DFT results

## cubic Hf6WSi (Pm-3, #200)
MS-PBEl results
density of states within about 0.2 eV of the Fermi energy: 1.542 states/eV per atom

## cubic La3RuSn (Pm-3m, #221), at 2 GPa
HSE12s results
calculated band gap Eg: 0.0 eV

## AuCd2InSe4 (Cm)
DFT-r2SCAN results
ρ: 6.227 g/cm³
mean nearest-neighbour distance: 2.591 angstrom
unit cell dimension a: 15.86 angstrom
lattice parameter b: 4.300 angstrom
c: 7.530 angstrom
β (conventional cell): 117.7 deg

## cubic SrNbF6 (Fm-3m, #225), -3.6% uniaxial deformation along [110]
DFT-r2SCAN results
ρ: 2.900 g/cm³
mean nearest-neighbour distance: 2.033 angstrom
shortest F nearest-neighbour distance: 1.979 angstrom
first-shell F bond distance (max.): 1.982 angstrom
mean lateral strain ε_lat: 1.569 %

## hexagonal ScCr2B6 (P6/mmm, #191)
SevenNet-l3i5 (machine-learned potential) results
mean atomic volume: 8 Å³ per atom

## L21 TiCo2Ga
HSE12s results
remark: doubtful
density of states within about 0.2 eV of the Fermi energy: 0.363 states/eV per atom
spin polarization near the Fermi level: -23.31 %
highest spin moment of any atom: 1.800 μ_B

## LaPO4 (I41/a)
DFT-HSE06 results
calculated Eg^dir: 7.046 eV
hole effective mass (harmonic mean over directions): 2.486 m_e
expt.: LaPO4 (P21/c): band gap 8.7 eV

## rhombohedral As10Te3 (R-3m, #166), at 3 GPa
TM results
density of states within about 0.4 eV of the Fermi energy: 0.210 states/eV per atom

## orthorhombic Ag5In2 (Cccm, #66)
PET-OMat-S (machine-learned potential) results
formation energy per atom: 0.0 eV/atom

## tetragonal Hf4CrN4 (I4/m, #87), same cell size and shape as Hf4TiN4
DFT-r2SCAN results
net magnetic moment μ: 0.2 μB/atom

## CdLi2SiTe4 (I-42m)
DFT-HSE06 results
remark: doubtful: it includes the strain energy of another functional's geometry
formation energy per atom: -0.6 eV/atom

## rhombohedral RhCo (R-3m, #166)
WC results
remark: doubtful: it includes the strain energy of another functional's geometry
formation energy per atom: 0.1 eV/atom

## monoclinic K3Ba6SbP2O3 (C2/m, #12)
DFT-PBEsol results
hole effective mass (harmonic mean over directions): 0.173 m_e

## O1-NiO2 (P-3m1), +1.6% uniaxial strain along [1-100]
MGGAC results
calculated Eg^dir: 1.798 eV

## trigonal ZrTaSe2Te2 (P-3m1, #164), at 1 GPa
r2SCAN+D3(BJ) results
mean atomic volume: 25 Å³ per atom

## tetragonal Fe5Co2Ni (P42/mmc, #131)
SOGGA11 results
density of states within about 0.4 eV of the Fermi energy: 1.081 states/eV per atom
spin polarization near the Fermi level: -46.37 %
highest spin moment of any atom: 2.554 μ_B

## trigonal Ga2In2As3Sb (P3m1, #156)
DFT-r2SCAN results
ρ: 5.466 g/cm³
mean nearest-neighbour distance: 2.564 angstrom
unit cell dimension a: 4.236 angstrom
c: 13.99 angstrom
mean In-site bond distance (CN = 4): 2.627 angstrom

## 1T-NbS2 (P-3m1)
rVV10 results
formation energy per atom: -1.1 eV/atom
expt.: NbS2 (phase not stated): formation enthalpy -356 kJ/mol (298.15 K)

## AgAu6In2 (C2/m)
DFT-r2SCAN results
ρ: 15.33 g/cm³
mean nearest-neighbour distance: 2.906 angstrom
unit cell dimension a: 9.453 angstrom
lattice parameter b: 4.140 angstrom
c: 8.917 angstrom
β (conventional cell): 109.4 deg

## K2NiF4-type Ca2SiO4, at 4 GPa
DSH results
calculated Eg^dir: 8.616 eV

## rhombohedral Sc4InGaC2 (R-3m, #166)
DFT-PBEsol results
minimum optical phonon frequency ω_min at the Γ point (imaginary modes negative): 58.51 cm⁻¹

## rhombohedral MoW6Al (R-3m, #166)
EAM (force field) results
elastic stiffness constant C44: 113.1 GPa
polycrystalline Poisson's ratio ν (Hill average): 0.298
polycrystalline longitudinal sound velocity: 5.122 km s⁻¹
polycrystalline transverse sound velocity: 2.745 km s⁻¹
Debye characteristic temperature from elastic data: 360.2 K

## orthorhombic Hf2ZrTaW4Si4 (Amm2, #38)
DFT-HSE06 results
formation energy per atom: -0.4 eV/atom

## tetragonal Pd4NiAuIn6 (I4/mmm, #139)
DFT-r2SCAN results
formation energy per atom: -0.4 eV/atom